Task: estimate the PBEsol result for L12 MnPt3.
Answer: mean density of states in a window of roughly ±0.2 eV centred on EF 0.816 states/eV per atom, spin polarization around the Fermi energy 29.80 % and highest spin moment of any atom 3.705 μ_B
Experimentally, it has an ordered moment of 3.72 μB (for Mn, Mn site, incompletely ordered alloy, polarized neutron diffraction).

Q: What does r²SCAN give for InGa2AsP2 [P4mm]?
A: The mean density of states in a window of roughly ±0.4 eV centred on EF is 0.338 states/eV per atom.

Task: estimate the PET-OMat-S (machine-learned potential) result for a (010)-oriented PdNi2 surface [Immm] (d_slab = 8.8 Å).
Answer: specific surface energy 2.04 J m-2

Q: What does MACE-MPA-0 (machine-learned potential) give for the (100) surface of HfCoNiSi2 [I-4m2] (3.7 Å film)?
A: The specific surface energy is 2.16 J m-2.

Q: What does LDA give for a (010)-oriented ordered PtGe0.5Si0.5 surface [P2_1/m] (d_slab = 7.4 Å)?
A: The mean density of states in a window of roughly ±0.2 eV centred on EF is 0.418 states/eV per atom.

Task: estimate the PBE result for the (110) surface of HfS2 [I-42d] (5.8 Å film) (remark: doubtful: the cells may differ in a second way, such as a distortion that only some of them made, so their differences needn't come from the stated change).
Answer: avg. NN distance rNN 2.422 angstrom, distance between the top and bottom atomic planes of the slab 3.386 angstrom and shortest interatomic distance 2.409 angstrom

Q: What does r2SCAN+D3(BJ)-ATM give for ordered Sc0.75Al0.25N [R-3m]?
A: The calculated Eg^dir is 1.902 eV.

Task: estimate the PET-OMat-S (machine-learned potential) result for chalcopyrite LiGaTe2 [I-42d].
Answer: volume per atom 30.8 A^3/atom

Q: What does PBE0@PBE give for an isolated sheet of ordered YBiSe1.5Te1.5 [Cm] (2-layer)?
A: The calculated band gap Eg is 1.23 eV.

Task: estimate the r²SCAN result for a (111)-oriented GdPt3 surface [Pm-3m] (d_slab = 11.8 Å).
Answer: WF 4.26 eV

Task: estimate the RPBE+D3 result for a (010)-oriented InAl2As3 surface [Imm2] (d_slab = 18.7 Å).
Answer: ionization energy 4.90 eV

Q: What does PBE give for PbCd4Se5 [Imm2]?
A: The mh* (harmonic average over directions) is 2.081 m0.